Formula, Symmetry, Case, Functional, Remark, Surface energy [J/m2], lab value
α-quartz SiO2 (10-10), -, 15.9 Å slab, GGA-PBE, -, 2.35, "surface energy 1.03 J/m² (quartz, single crystal, (10-10) face, fracture surface energy)"
LuTaO4, Pc, "(010) surface, 15.3 Å film", GGA-PBE, -, 0.97, -
bcc V (311), -, 6.8 Å slab, PET-OMat-S (machine-learned potential), -, 2.60, "V (bcc, Im-3m): mean surface energy 2.5 J/m²"
RuNiSi4, P4/mmm, "(101) surface, 9.5 Å film", r²SCAN, doubtful: it includes the strain energy of another functional's geometry, 1.31, -
K2S, Fm-3m, "(111) surface, 12.9 Å film", GGA-PBEsol, doubtful: it includes the strain energy of another functional's geometry, 0.20, -
Ti3Nb (100), I4/mmm, 6.0 Å slab, SevenNet-0 (machine-learned potential), -, 1.81, -
Zr2CN (10-10), R-3m, 4.7 Å slab, GGA-PBE, -, 3.11, -
NaS2 (110), I-42d, 10.3 Å slab, GGA-PBE, -, 0.23, -